Formula, Theory, Excess enthalpy over a mechanical mixture of F-43m InP and F-43m GaP [meV atom⁻¹]
CuAu-ordered GaInP2, DFT (PBE), 20.50